Computed values

r2SCAN gives Mn3MoSe6 in R-3 a largest atomic moment of 3.97 μB, a magnetisation of 0.52 T and a size of the spin polarisation at Fermi level of 49 %.
r2SCAN predicts that Hg16Cd15TcO16Se16 in P1 has a largest atomic moment of 0.53 μB and a magnetisation of 0.02 T.
r2SCAN+U gives HfW7Si16O48 in C2 (remark: the magnetic order is undecided) a largest atomic moment of 0.92 μB, a magnetisation of 0.18 T and a lead of parallel spins over the best other order of 0.0 meV per magnetic atom.
When Ga5NpRh (P4/mmm) is measured, the ordered moment is 0.6 μB (single crystal, for Np, along [110], just below the first-order transition TN2, neutron diffraction). r2SCAN+rVV10 gives Ga5NpRh in P4/mmm, tetragonal a largest atomic moment of 3.46 μB, a magnetisation of 0.00 T, a size of the spin polarisation at Fermi level of 0.00 % and a lead of parallel spins over the best other order of -271 meV per magnetic atom.
r2SCAN gives AlFeNb in Cmcm, orthorhombic a largest atomic moment of 2.40 μB, a magnetisation of 0.00 T, a size of the spin polarisation at Fermi level of 0.00 % and a lead of parallel spins over the best other order of -16 meV per magnetic atom.
r2SCAN gives CoFe3Ga in R-3m, rhombohedral a largest atomic moment of 2.94 μB, a magnetisation of 1.82 T, a size of the spin polarisation at Fermi level of 42 % and a lead of parallel spins over the best other order of 88 meV per magnetic atom.
r2SCAN gives B2MnMo in Pmmn, orthorhombic a largest atomic moment of 2.33 μB, a magnetisation of 0.71 T, a size of the spin polarisation at Fermi level of 3 % and a lead of parallel spins over the best other order of 6 meV per magnetic atom.
r2SCAN predicts that Fe7Pt6 in R-3m, rhombohedral has a largest atomic moment of 3.01 μB, a magnetisation of 1.47 T, a size of the spin polarisation at Fermi level of 53 % and a lead of parallel spins over the best other order of 28 meV per magnetic atom.
HSE06 gives BaLa7O48Y24 in P-1, triclinic (remark: the magnetic order is undecided) a largest atomic moment of 0.41 μB and a magnetisation of 0.01 T.
r2SCAN predicts that AlCuTi in Imma, orthorhombic has a largest atomic moment of 0.97 μB, a magnetisation of 0.36 T, a size of the spin polarisation at Fermi level of 15 % and a lead of parallel spins over the best other order of 32 meV per magnetic atom.
r2SCAN gives V3Si2O8 in Cmce a largest atomic moment of 1.77 μB, a magnetisation of 0.00 T and a lead of parallel spins over the best other order of -118 meV per magnetic atom.
r2SCAN gives AlCo7 in Fm-3m, cubic a largest atomic moment of 1.94 μB, a magnetisation of 1.53 T, a size of the spin polarisation at Fermi level of 68 % and a lead of parallel spins over the best other order of 135 meV per magnetic atom.